## reaction Ru(C2H5)Cp(CO)2* + O* → Ru(C2H5)(CO)2* + cyclo[CH(O)CHCHCHCH]* on Ru(0001) precovered with 5.0 O per nm², 1.59 nm² cell
r2SCAN+rVV10//rev-vdW-DF2 results
remark: the same calculation in rev-vdW-DF2 missed its lab check on clean surfaces' barriers; the barrier may be too high, as the path starts above the reactants' lowest state; only an estimate, as no saddle converged
activation barrier from the separately adsorbed reactants: 2.15 eV

## reaction Rh(EtCp)(cod)* + H* → Rh(cod)* + EtCpH* on Rh(100), EtCpH: 1-ethylcyclopentadiene, cod: 1,5-cyclooctadiene
optB88-vdW//rev-vdW-DF2 results
remark: the same calculation in rev-vdW-DF2 missed its lab check; an adsorbed state has a lower form, perhaps behind a barrier; the program warned about an electronic state; only an estimate, as no saddle converged
activation barrier from the separately adsorbed reactants: 0.88 eV